DFT results

[r2SCAN meta-GGA] CoFeZrSc (F4̄3m) (remark: metallic, and in good metals electrons carry most of the heat): bulk over shear modulus = 1.71, longitudinal sound speed = 5.54 km/s, transverse sound speed = 3.18 km/s, mean sound speed = 3.53 km/s, Debye temperature = 418 K, minimum lattice thermal conductivity = 1.0 W/(m K)
[r2SCAN meta-GGA] Zr₅Mg (Cmmm): mean Bader charge (Mg) = 1.40 e, mean Bader charge (Zr) = -0.26 e
[r2SCAN meta-GGA] Pd12Au3Bi (P4/mmm): volume = 15.9 Å³/atom
[r2SCAN+rVV10] BaYAgSeS2 (Cmcm): gap slope with pressure = -10.6 meV/GPa, theoretical gap slope with log volume = 0.55 eV, hydrostatic bulk modulus = 51.5 GPa